Simulation summary

r²SCAN+rVV10 gives the antipolar o-phase of Hf0.5Zr0.5O2 with space group P 2_1/b 2_1/c 2_1/a (Pbca) (clamped to the polar phase's (111) plane at 0% biaxial strain, in its own lowest orientation, one quasi-random Hf16Zr16O64 cell) an effective coordination number of Hf of 6.9, a mean bond length around Hf of 2.138 Å, an effective coordination number of Zr of 6.8, a mean bond length around Zr of 2.150 Å, an effective coordination number of O of 3.5 and a mean bond length around O of 2.142 Å. r²SCAN+rVV10 gives HfO2, tetragonal, S.G. P42/nmc (clamped to the polar phase's (101) plane at +2% biaxial strain, in its own lowest orientation) (remark: the tetragonal cell is distorted, and is tetragonal only on average) an effective coordination number of Hf of 6.4, a mean bond length around Hf of 2.127 Å, an effective coordination number of O of 3.3 and a mean bond length around O of 2.132 Å. r²SCAN+rVV10 predicts that non-polar orthorhombic (Pbcn) HfO2 with uncompensated vacancies on 1.56% of the O sites (clamped to the polar phase's (001) plane at -2% biaxial strain, in its own lowest orientation, Hf32O63 cell) has an effective coordination number of Hf of 5.7, a mean bond length around Hf of 2.075 Å, an effective coordination number of O of 2.9 and a mean bond length around O of 2.075 Å.